HSE06 gives W at the Si position in 4H-SiC (P6_3mc) (4H polytype, charge -1, spin 3/2, on the hexagonal site of Si, about C3v symmetry, nucleus: C with 3 Si at 1.85 to 1.86 Å and 1 W at 2.03 Å, 2.03 Å from the atom with the most spin, mean of 3 alike) an isotropic ¹³C hyperfine coupling constant of -10.7 MHz, an axial component b of the carbon-13 hyperfine tensor (A∥ = a + 2b) of 0.68 MHz, an atomic spin population (Voronoi partitioning) of 0.072 electrons, a site-projected net spin of s character (PAW sphere) of -0.005 electrons and a l = 1 component of the spin population in the atom's PAW sphere of -0.016 electrons.